Within one-shot HSE06 on r2SCAN+rVV10 orbitals and geometries, a free-standing (111) film of 2 cation layers cut from polar orthorhombic (Pca21) Hf0.5Zr0.5O2 (polar axis c, Hf and Zr in alternate planes, with 4 H2O taken up on each face and 1 × (H⁺ taken off on the positive face and H⁺ added on the negative face) per 45 Å² cell) (remark: not checked against measurements; some molecules are loosely bound and turn easily; sensitive to the arrangement of H) is found to have a change in ionization potential relative to the bare film (from the bulk VBM, averaged over both surfaces) of -1.59 eV.